First-principles data

We ran r2SCAN on Lu3ScS3O4 (Amm2, orthorhombic) and found that its enthalpy of formation is -3.10 eV per atom.
We ran r2SCAN on W2InSi3 (P4mm, tetragonal) and found that its enthalpy of formation is -0.02 eV per atom.
When Ti2V3Fe (R-3m, rhombohedral) is calculated with PET-OMat-S (machine-learned potential), the enthalpy of formation is -0.15 eV per atom.
When Sr2Ca2Mg2P2BiSb (Cm, monoclinic) is calculated with PBEsol, the enthalpy of formation is -0.98 eV per atom.
When La3Se2SF3 (R32, rhombohedral) is calculated with PBEsol, the enthalpy of formation is -3.02 eV per atom.
We ran r2SCAN on Y3CuIn2Al3 (P-62m, hexagonal) and found that its enthalpy of formation is -0.55 eV per atom.
When WRuIr2 (I-4m2) is calculated with RPA@r2SCAN, the enthalpy of formation is -0.20 eV per atom.
We ran HSE06 on LaPtNiSi (R3m, rhombohedral) and found that its enthalpy of formation is -0.94 eV per atom.
We ran HSE06+D3(BJ) on TaNbTiSnS8 (P-1) and found that its enthalpy of formation is -1.08 eV per atom.
When CaAu2InS4 (I-42m, tetragonal) is calculated with BEEF-vdW, the enthalpy of formation is -0.69 eV per atom.
We ran PBEsol on KLiGeF6 (P312, trigonal) and found that its enthalpy of formation is -2.78 eV per atom.
When Sr4BaTe5 (I4/mmm, tetragonal) is calculated with PET-OMat-S (machine-learned potential), the enthalpy of formation is -1.75 eV per atom.
We ran HSE06 on Co2PdSi2 (P4/mbm, tetragonal) and found that its enthalpy of formation is -0.35 eV per atom.
We ran SCAN on SnGe3 (Cm) (remark: doubtful: it includes the strain energy of another functional's geometry) and found that its enthalpy of formation is 0.04 eV per atom.
We ran PET-OMat-S (machine-learned potential) on MnFe2Ni3 (P4/mmm, tetragonal) and found that its enthalpy of formation is 0.01 eV per atom.
We ran HSE06 on YNiGe2 (Amm2, orthorhombic) and found that its enthalpy of formation is -0.44 eV per atom.